DFT results

HISS run on AlRh2Zn (Fm-3m), under uniaxial strain of +1% in the [001] direction (remark: without LO-TO splitting) finished: highest zone-center phonon = 305 cm⁻¹